DFT results

According to r2SCAN+rVV10, the reaction 1/2 S2(g) → S(surface) on initially bare Nb(110), after adsorbing 6.5 S per nm² (0.92 nm² cell) (remark: this method missed its lab check) has an average ΔE of reaction over the coverage range from zero to the present coverage of -4.12 eV and a mean energy of reaction for raising the coverage from 4.3 per nm² to this value of -3.50 eV. At the harmonic transition-state theory on optB88-vdW//rev-vdW-DF2 level, the reaction SiH3CH3* → CH3* + SiH3* on Ni/Si-terminated NiSi(111) precovered with 1.9 dmap per nm² (1.54 nm² cell, dmap: 1-dimethylamino-2-propoxide) (remark: the same calculation in rev-vdW-DF2 missed its lab check on clean surfaces' barriers; an adsorbed state may be short-lived; the layer has a lower arrangement that the search missed; a lower path, on which other bonds change too, may exist) shows a log10 of the forward rate constant in s⁻¹ at 200 °C of -8.5, a log10 of the forward rate constant in s⁻¹ at 300 °C of -5.0 and a log10 of the forward rate constant in s⁻¹ at 400 °C of -2.6. According to optB86b-vdW on r2SCAN geometries, Zn dissolved in hexagonal molybdenum monocarbide (MoC) [P-6m2] (rich limits set by the pure elements or spontaneous vacancies, ignoring other compounds) (remark: the same calculation in r2SCAN missed its lab check; this route is in doubt) has an equilibrium E_a for Mo-vacancy-assisted diffusion from the ground-state site, Mo-rich of 8.41 eV and an equilibrium activation energy Q for diffusion via Mo vacancies in the C-rich limit, measured from its lowest-energy site of 7.96 eV. According to rev-vdW-DF2, the band of the antisymmetric Si-C stretch of CH3 bonded to Si (mixed with the rock of CH3 bonded to Si; one mode per cell) at the reacting site after the step SiMe3(NMe2) → SiMe3* + NMe2* on bare (010) surface of β-Ga2O3 (1.4 nm² cell) (remark: not checked against measurements; the product may have lower forms) has an infrared intensity per cell for polarization perpendicular to the surface of 0.1 km/mol. At the r2SCAN-D4/SMD//B3LYP-D4 level, aqueous Si–N hydrolysis of the Si(OH)3-NHSi(NH2)3 cluster model of SiN_x with water as the attacking species (3 further explicit waters, in pure water, an alternative to the lowest path found, associative path) (remark: this method missed its lab check; ωB97M-V's Si-N barriers are far below those from measured etch rates) shows an overall free-energy barrier ΔG‡ (25 °C, largest climb from the reactants or any earlier minimum) of 69.6 kJ mol⁻¹. At the r2SCAN on HSE06 geometries level, Al on Si's site next to Ti on Si's site in beta-Si3N4 [P63/m] (charge 0, spin 1/2, about C1 symmetry, nucleus: N with 3 Si at 1.74 to 1.76 Å, 2.8 Å from the atom with the most spin) shows an e²Qq/h (¹⁴N) of -1.19 MHz and a N↑ − N↓ in the atom's Voronoi cell of 0.123 electrons. According to transition-state theory on PBEsol, an isolated Au adatom at the A-type step (square microfacet) of Pt(111) (remark: the same calculation in r2SCAN+rVV10 missed its lab check on barriers; the prefactor is assumed, and may be tenfold off) has a rate constant k(25 °C) per path for descent of the step by the exchange mechanism of 4.2 s⁻¹, a rate constant k(100 °C) per path for descent of the step by the exchange mechanism of 870 s⁻¹, a rate constant k(250 °C) per path for descent of the step by the exchange mechanism of 380000 s⁻¹ and a rate constant k(400 °C) per path for descent of the step by the exchange mechanism of 1.1e+07 s⁻¹. According to B3LYP-D4/C-PCM, the aqueous cleavage of the Si-N bond of Si(NHSiH3)F2-NHSiH3 (a cluster model of silicon nitride) by water (helped by NH3) (3 further explicit waters, etchant at 1 mol/L, associative path) (remark: this method missed its lab check; ωB97M-V's Si-N barriers are far below those from measured etch rates) has a Gibbs energy change at 25 °C on going from the structure at the foot of the ωB97M-V barrier to the one at its top of 43.5 kJ mol⁻¹.